Simulation summary

[ωB97M-V//ωB97X-D3(BJ)] gaseous OsI2, name: osmium diiodide (remark: not checked against measurements; unsure, as CCSD(T) disagrees): ionization energy without geometry relaxation = 8.98 eV
[r2SCAN-D4//ωB97X-D3(BJ)] gaseous BH3(NMe3), name: trihydrido(trimethylamine)boron (remark: not checked against measurements): ionization energy without geometry relaxation = 9.94 eV, AIE = 8.54 eV